DFT results

Calculations on NiMgP (space group F-43m, #216) with r2SCAN yield a magnetic moment of 0.00 μ_B/atom.
With r2SCAN, we obtain for Bi4NbCs7 (space group Pmn21, #31) a magnetic moment of 0.00 μ_B/atom.
Calculations on SnNi2Sc2Te (space group P-4m2, #115) with r²SCAN+rVV10 yield a magnetic moment of 0.00 μ_B/atom.
With r2SCAN, we obtain for Ge3Si (space group I-42d, #122) a magnetic moment of 0.00 μ_B/atom.
With r2SCAN, we obtain for ZnNaK3P14 (space group P1, #1) a magnetic moment of 0.00 μ_B/atom.
With r²SCAN+rVV10, we obtain for SnHg2Ag3CsAs4Se12 (space group P1, #1) a magnetic moment of 0.00 μ_B/atom.
With r2SCAN, we obtain for W12Nb2Ti2La8O51 (space group P-3, #147) a magnetic moment of 0.00 μ_B/atom.
Calculations on La2LuB3O9 (space group P21/c, #14) with r2SCAN yield a magnetic moment of 0.00 μ_B/atom.
Calculations on Ta9W (space group P4/mmm) with r2SCAN yield a magnetic moment of 0.00 μ_B/atom.
With r²SCAN+rVV10, we obtain for Bi2GaAsTe6 (space group R-3) a magnetic moment of 0.00 μ_B/atom.
With r²SCAN+rVV10, we obtain for Se5S (space group C2/c, #15) a magnetic moment of 0.00 μ_B/atom.
Calculations on TaO2 (space group C2/m) with r²SCAN+rVV10 yield a magnetic moment of 0.00 μ_B/atom.
Calculations on GeIrTe (space group P213, #198) with r²SCAN+rVV10 yield a magnetic moment of 0.00 μ_B/atom.
With r2SCAN, we obtain for Ir3La6O (space group Cmc21, #36) a magnetic moment of 0.00 μ_B/atom.
With HSE06+D3, we obtain for TeO2 (space group Fdd2, #43) a magnetic moment of 0.00 μ_B/atom.
With r2SCAN, we obtain for Al2BeGeO6 (space group Pnma, #62) a magnetic moment of 0.00 μ_B/atom.
With LDA, we obtain for CaB2O4 (space group P63) a magnetic moment of 0.00 μ_B/atom.
With r²SCAN+rVV10, we obtain for Ca2Y4Te5Cl2 (space group R-3m) a magnetic moment of 0.00 μ_B/atom.
Calculations on Ni2CoFe (space group P4/mmm, #123) with r2SCAN yield a magnetic moment of 0.37 μ_B/atom.
Calculations on Ag2GaBSe4 (space group I-4) with r2SCAN yield a magnetic moment of 0.00 μ_B/atom.
With r²SCAN+U, we obtain for NiMg30SrO32 (space group P4/mmm, #123) (remark: the magnetic order is undecided) a magnetic moment of 0.03 μ_B/atom.
Calculations on Hf7PtBa4Ra4O24 (space group P-3m1, #164) with r2SCAN yield a magnetic moment of 0.00 μ_B/atom.
Calculations on beta-MoZnO4 with r2SCAN yield a magnetic moment of 0.00 μ_B/atom.
With r²SCAN+rVV10, we obtain for YIn11N12 (space group Cm) a magnetic moment of 0.00 μ_B/atom.